Computed values

Formula; Space group; System; Theory; Mean in-plane tensile surface stress [N/m]
CoGeS(100) surface; P2₁/c, no. 14; top layer S, then Co; r2SCAN; -1.9